DFT results

V3N2 (space group R-3c), (0001) surface, 4.7 Å film by HSE06 (remark: doubtful: it includes the strain energy of another functional's geometry) => surface energy σ 2.77 J/m^2
CsVSe$_{2}$ (space group C2/c), (001) surface, 5.3 Å slab by HSE06 (remark: doubtful: it includes the strain energy of another functional's geometry) => surface energy σ 0.42 J/m^2
TaSn2 (space group Fddd), (010) surface, 9.8 Å film by HSE06 (remark: doubtful: it includes the strain energy of another functional's geometry) => surface energy σ 1.33 J/m^2
BaSr$_{2}$Zn (space group P4/mmm), (110) surface, 11.2 Å slab by SOGGA (remark: doubtful: it includes the strain energy of another functional's geometry) => surface energy σ 0.45 J/m^2